Computed values

| compound | symmetry | case | theory | remark | result |
|---|---|---|---|---|---|
| GeSb2Te4 | #55 | electron transport | HSE06 + spin-orbit coupling | - | maximum PF/τ at room temperature with a Seebeck coefficient of at least 100 μV/K in magnitude 7.1 ×10¹⁰ W/(m K² s); maximum PF/τ at 600 K with a Seebeck coefficient of at least 100 μV/K in magnitude 25 ×10¹⁰ W/(m K² s) |
| BaCa4Se5 | C2/m | electrons | r2SCAN + spin-orbit coupling | - | maximum power factor per unit relaxation time (PF/τ) at room temperature 11 ×10¹⁰ W/(m K² s); maximum power factor per unit relaxation time (PF/τ) at 600 K 29 ×10¹⁰ W/(m K² s); maximum power factor per unit relaxation time (PF/τ) at 900 K 48 ×10¹⁰ W/(m K² s) |
| BaTaVO6 | #143 | hole carriers | HSE06 + spin-orbit coupling | - | maximum power factor per unit relaxation time (PF/τ) at room temperature 16 ×10¹⁰ W/(m K² s); maximum power factor per unit relaxation time (PF/τ) at 600 K 29 ×10¹⁰ W/(m K² s); maximum power factor per unit relaxation time (PF/τ) at 900 K 31 ×10¹⁰ W/(m K² s) |
| Ag3SbS3 | #14 | electron transport | r2SCAN + spin-orbit coupling | - | maximum power factor per unit relaxation time (PF/τ) at room temperature 16 ×10¹⁰ W/(m K² s); maximum power factor per unit relaxation time (PF/τ) at 600 K 34 ×10¹⁰ W/(m K² s); maximum power factor per unit relaxation time (PF/τ) at 900 K 41 ×10¹⁰ W/(m K² s) |
| KNaTiO3 | #15 | electron transport | HSE06 + spin-orbit coupling | The electrons are so heavy that they may hop rather than move in bands, which the calculation assumes | maximum power factor per unit relaxation time (PF/τ) at room temperature 8.5 ×10¹⁰ W/(m K² s); maximum power factor per unit relaxation time (PF/τ) at 600 K 15 ×10¹⁰ W/(m K² s); maximum power factor per unit relaxation time (PF/τ) at 900 K 16 ×10¹⁰ W/(m K² s) |
| Bi10Mo3O24 | #5 | hole carriers | r2SCAN + spin-orbit coupling | The holes are so heavy that they may hop rather than move in bands, which the calculation assumes | maximum power factor per unit relaxation time (PF/τ) at room temperature 3.8 ×10¹⁰ W/(m K² s); maximum power factor per unit relaxation time (PF/τ) at 600 K 5.6 ×10¹⁰ W/(m K² s); maximum power factor per unit relaxation time (PF/τ) at 900 K 6.8 ×10¹⁰ W/(m K² s) |
| Ag2SiP2 | #122 | electron transport | r2SCAN + spin-orbit coupling | The undoped crystal's own electrons and holes change the coefficient by 10 μV/K or more up to 10¹⁸ per cm³ at 600 K and up to 10¹⁹ at 900 K, and the second set's often at heavier doping and lower temperature too. Those values hang on the gap, and on giving electrons and holes the same relaxation time. r2SCAN usually makes a gap too narrow. HSE06 gives these bands a gap of 0.62 eV | maximum power factor per unit relaxation time (PF/τ) at room temperature 3.6 ×10¹⁰ W/(m K² s); maximum power factor per unit relaxation time (PF/τ) at 600 K 8.3 ×10¹⁰ W/(m K² s); maximum power factor per unit relaxation time (PF/τ) at 900 K 14 ×10¹⁰ W/(m K² s) |
| BiNb3O9 | #11 | hole carriers | HSE06 + spin-orbit coupling | - | maximum power factor per unit relaxation time (PF/τ) at room temperature 12 ×10¹⁰ W/(m K² s); maximum power factor per unit relaxation time (PF/τ) at 600 K 20 ×10¹⁰ W/(m K² s); maximum power factor per unit relaxation time (PF/τ) at 900 K 24 ×10¹⁰ W/(m K² s) |
| La6BO6N3 | #63 | electron transport | HSE06 + spin-orbit coupling | - | maximum power factor per unit relaxation time (PF/τ) at room temperature 4.4 ×10¹⁰ W/(m K² s); maximum power factor per unit relaxation time (PF/τ) at 600 K 9.3 ×10¹⁰ W/(m K² s); maximum power factor per unit relaxation time (PF/τ) at 900 K 14 ×10¹⁰ W/(m K² s) |
| Ag3SbSe4 | #121 | electron transport | r2SCAN + spin-orbit coupling | The undoped crystal's own electrons and holes change the coefficient by 10 μV/K or more up to 10¹⁸ per cm³ at 300 K, up to 10¹⁹ at 600 K and up to 10²⁰ at 900 K, and the second set's often at heavier doping and lower temperature too. Those values hang on the gap, and on giving electrons and holes the same relaxation time. r2SCAN can close a real gap. HSE06 gives these bands a gap of 0.45 eV | maximum power factor per unit relaxation time (PF/τ) at room temperature 4.1 ×10¹⁰ W/(m K² s); maximum power factor per unit relaxation time (PF/τ) at 600 K 13 ×10¹⁰ W/(m K² s); maximum power factor per unit relaxation time (PF/τ) at 900 K 23 ×10¹⁰ W/(m K² s) |
| Te2Se | R3m | holes | HSE06 + spin-orbit coupling | - | maximum power factor per unit relaxation time (PF/τ) at room temperature 55 ×10¹⁰ W/(m K² s); maximum power factor per unit relaxation time (PF/τ) at 600 K 120 ×10¹⁰ W/(m K² s); maximum power factor per unit relaxation time (PF/τ) at 900 K 160 ×10¹⁰ W/(m K² s) |
| pyrite-type PtSb2 | Pa-3 | electrons | r2SCAN + spin-orbit coupling | The undoped crystal's own electrons and holes change the coefficient by 10 μV/K or more up to 10¹⁹ per cm³ at 300 K, up to 10²⁰ at 600 K and up to 10²⁰ at 900 K, and the second set's often at heavier doping and lower temperature too. Those values, of which some even have their sign reversed, hang on the gap, and on giving electrons and holes the same relaxation time. HSE06 gives these bands a gap of 0.11 eV | maximum PF/τ at room temperature with a Seebeck coefficient of at least 100 μV/K in magnitude 12 ×10¹⁰ W/(m K² s); maximum PF/τ at 600 K with a Seebeck coefficient of at least 100 μV/K in magnitude 41 ×10¹⁰ W/(m K² s) |
| stannite Cu2ZnSiTe4 | - | hole carriers | HSE06 + spin-orbit coupling | - | maximum PF/τ at 600 K with a Seebeck coefficient of at least 100 μV/K in magnitude 16 ×10¹⁰ W/(m K² s); maximum PF/τ at 900 K with a Seebeck coefficient of at least 100 μV/K in magnitude 36 ×10¹⁰ W/(m K² s) |
| tetragonal SnF2 | - | electron transport | HSE06 + spin-orbit coupling | - | maximum power factor per unit relaxation time (PF/τ) at room temperature 9.4 ×10¹⁰ W/(m K² s); maximum power factor per unit relaxation time (PF/τ) at 600 K 30 ×10¹⁰ W/(m K² s); maximum power factor per unit relaxation time (PF/τ) at 900 K 52 ×10¹⁰ W/(m K² s) |
| La2Ru3Ge5 | #72 | electron transport | HSE06 + spin-orbit coupling | - | maximum power factor per unit relaxation time (PF/τ) at room temperature 9.1 ×10¹⁰ W/(m K² s); maximum power factor per unit relaxation time (PF/τ) at 600 K 7.0 ×10¹⁰ W/(m K² s); maximum power factor per unit relaxation time (PF/τ) at 900 K 3.1 ×10¹⁰ W/(m K² s) |
| monoclinic GaAlO3 | #12 | hole carriers | HSE06 + spin-orbit coupling | - | maximum power factor per unit relaxation time (PF/τ) at room temperature 20 ×10¹⁰ W/(m K² s); maximum power factor per unit relaxation time (PF/τ) at 600 K 35 ×10¹⁰ W/(m K² s); maximum power factor per unit relaxation time (PF/τ) at 900 K 40 ×10¹⁰ W/(m K² s) |